[r2SCAN] tetragonal Ti2NbRh3 (space group P4/mmm): CIELAB lightness L* = 78, CIELAB red-green coordinate a* = 3, CIELAB b* = 3, chroma (C*_ab) = 4
[r2SCAN] LaCo2Al2B (space group P4/mmm): average volume per atom = 15.3 Å3/atom
[r2SCAN] hexagonal Zr2Ta3Ru (space group P6_3/mmc): per-atom electron population of the occupied Zr(4d) states = 3.0, Zr 4d-band center vs. E_F (occupied states) = -1.43 eV, per-atom electron population of the occupied Ta(5d) states = 4.0, Ta 5d-band center vs. E_F (occupied states) = -1.87 eV, per-atom electron population of the occupied Ru(4d) states = 7.3, Ru 4d-band center vs. E_F (occupied states) = -2.84 eV
[r2SCAN] monoclinic BaBe2H6 (space group C2/c): theoretical bandgap energy = 2.98 eV